{"compound": "Zr2Co2Ir", "space_group": "Immm", "method": "r2SCAN", "Co quadrupolar asymmetry parameter ηQ": 0.41}
{"compound": "rhombohedral silver bismuth neptunium sulfide (Ag3Bi3NpS8)", "space_group": "R-3m", "method": "r2SCAN shifted to the HSE06 gap", "theoretical energy difference ΔE (absorption onset minus band gap) [eV]": 1.11, "E_onset (direct absorption, α = 10/μm) [eV]": 2.73, "direct absorption coefficient at 589 nm [per μm]": 0.79, "ideal solar cell efficiency η (thickness L = 0.5 μm, direct absorption) [%]": 10.5}
{"compound": "Cu2BeSiTe4", "space_group": "I-42m", "system": "Sm on Cu's site", "method": "HSE06", "remark": "further charges may be stable; 4f levels left out", "charge-state transition level (2+/1+) referenced to the VBM [eV]": 0.17, "charge-state transition level (2+/1+) under the CBM [eV]": 0.64, "charge-state transition level (1+/0) referenced to the VBM [eV]": 0.20, "charge-state transition level (1+/0) under the CBM [eV]": 0.62}
{"compound": "Rb3AuI2", "space_group": "Immm", "system": "197Au Mössbauer spectrum", "method": "r2SCAN+rVV10", "QS(Au) [mm/s]": 0.12, "EFG tensor eigenvalue Vzz for Au [×10²¹ V/m²]": 1.13, "Au quadrupolar asymmetry parameter ηQ": 0.19}
{"compound": "orthorhombic Mo-Cr compound Mo2Cr", "space_group": "Cmcm", "method": "r2SCAN + SOC", "anisotropy constant K [MJ/m³]": 0.0086, "E_MCA [meV per magnetic atom]": 0.0012}
{"compound": "VCrNiIr", "space_group": "Pmmm", "method": "r2SCAN + SOC", "orbital moment μL of Ir for b-axis magnetisation [μB]": 0.012}
{"compound": "Na2Pb3USe6", "space_group": "C2/m", "method": "r2SCAN+rVV10", "energy above hull (E_hull) [meV/atom]": 13}
{"compound": "orthorhombic Cr-Ni-Rh compound CrNi2Rh3", "space_group": "Cmmm", "method": "r2SCAN + SOC", "Cr orbital magnetic moment (spin quantization axis along c) [μB]": 0.002, "orbital magnetic moment of chromium with spins along the a axis [μB]": 0.012}
{"compound": "hexagonal beryllium sulfide", "space_group": "P63mc", "system": "n-type carriers", "method": "HSE06 + SOC", "Seebeck coefficient at 900 K and a carrier concentration of 1e+18 cm⁻³ [uV/K]": -612, "Seebeck coefficient at 900 K and a carrier concentration of 1e+19 cm⁻³ [uV/K]": -414, "Seebeck coefficient at 900 K and a carrier concentration of 1e+20 cm⁻³ [uV/K]": -220, "Seebeck coefficient at 900 K and a carrier concentration of 1e+21 cm⁻³ [uV/K]": -76}
{"compound": "SrYAgS3", "space_group": "C2/m", "method": "r2SCAN + SOC", "intrinsic Seebeck coefficient along the direction of highest electrical conductivity at 600 K [uV/K]": -1}
{"compound": "monoclinic mercury manganese gallium selenide (HgMnGa4Se8)", "space_group": "C2", "method": "r2SCAN+rVV10", "EFG tensor eigenvalue Vzz for Hg [×10²¹ V/m²]": 2.57, "Hg quadrupolar asymmetry parameter ηQ": 0.26, "Hg quadrupolar coupling constant CQ (absolute value) [MHz]": 24.1, "highest nuclear quadrupole resonance frequency of mercury [MHz]": 12.2}
{"compound": "bilayer with MgAl2S4 on top of BiBrTe", "method": "HSE06 with a spin-orbit shift", "theoretical Eg(BiBrTe) [eV]": 1.226, "theoretical Eg(MgAl2S4) [eV]": 3.018}
{"compound": "monoclinic C22H18Br4O4", "space_group": "C2/m", "method": "r2SCAN+rVV10 shifted to the HSE06 gap", "index of refraction at 589 nm": 2.33}
{"compound": "orthorhombic thallium tantalum sulfide (TlTaS3)", "space_group": "Pnma", "system": "Gd_{Tl}", "method": "r2SCAN with HSE06 band edges", "remark": "further charges may be stable; 4f levels left out", "charge-state transition level (2+/1+) referenced to the VBM [eV]": 1.07, "charge-state transition level (1+/0) referenced to the VBM [eV]": 1.09}
{"compound": "hexagonal barium antimonide (BaSb)", "space_group": "P-6m2", "method": "r2SCAN+rVV10 shifted to the HSE06 gap", "direct absorption coefficient at 589 nm [per μm]": 43}
{"compound": "BaMg3Sn2", "space_group": "C2/m", "system": "holes", "method": "r2SCAN + SOC", "remark": "The undoped crystal's own electrons and holes change the coefficient by 10 μV/K or more up to 10²¹ per cm³ at 300 K, up to 10²¹ at 600 K and up to 10²¹ at 900 K, and the second set's often at heavier doping and lower temperature too. Those values hang on the overlap, and on giving electrons and holes the same relaxation time. r2SCAN can close a real gap. HSE06 gives these bands no gap", "Seebeck coefficient at 300 K and a carrier concentration of 1e+18 cm⁻³ [uV/K]": 13, "Seebeck coefficient at 300 K and a carrier concentration of 1e+19 cm⁻³ [uV/K]": 13}
{"compound": "Bi2Te3 (0001) (R-3m)/WO3 (001) (P4/nmm) heterojunction", "method": "r2SCAN+rVV10 with HSE06 band edges", "valence-band offset (Bi2Te3 minus WO3) [eV]": 1.83, "conduction-band offset (Bi2Te3 minus WO3) [eV]": 0.25}
{"compound": "hexagonal Ba-Zn-Sn compound BaZnSn", "space_group": "P63/mmc", "system": "mobile holes (h⁺)", "method": "r2SCAN + SOC", "remark": "The undoped crystal's own electrons and holes change the coefficient by 10 μV/K or more up to 10²⁰ per cm³ at 300 K, up to 10²⁰ at 600 K and up to 10²¹ at 900 K, and the second set's often at heavier doping and lower temperature too. Those values, of which some even have their sign reversed, hang on the overlap, and on giving electrons and holes the same relaxation time. r2SCAN can close a real gap", "Seebeck coefficient at 600 K and a carrier concentration of 1e+18 cm⁻³ [uV/K]": -9}
{"compound": "orthorhombic V-Co-Rh compound V2CoRh3", "space_group": "Cmmm", "method": "r2SCAN + SOC", "anisotropy constant K [MJ/m³]": 0.22, "E_MCA [meV per magnetic atom]": 0.035}
{"compound": "triclinic FePbBrCl4", "space_group": "P-1", "method": "r2SCAN+U+rVV10", "abs(m_spin) on Fe (SOC) [μB]": 3.87, "abs(m_spin) on Cl (SOC) [μB]": 0.14}
{"compound": "21R-silicon carbide", "system": "mobile holes (h⁺)", "method": "r2SCAN + SOC", "peak relaxation-time-normalized power factor at 300 K [×10¹⁰ W/(m K² s)]": 12, "peak relaxation-time-normalized power factor at 900 K [×10¹⁰ W/(m K² s)]": 59}
{"compound": "monoclinic sodium manganese rhodium selenide (Na2MnRh2Se6)", "space_group": "C2/m", "method": "r2SCAN + SOC", "anisotropy constant K [MJ/m³]": 0.021, "E_MCA [meV per magnetic atom]": 0.032}
{"compound": "monoclinic lithium manganese oxide (Li3Mn4O8)", "space_group": "C2/m", "method": "r2SCAN", "asymptotic Curie temperature [K]": -204}
{"compound": "Co0.25Ru0.75Si", "space_group": "P213", "system": "random-alloy phase", "method": "r2SCAN", "mean magnitude of ms(Ru) inside atomic spheres [μB]": 0.06, "mean magnitude of ms(Co) inside atomic spheres [μB]": 1.03}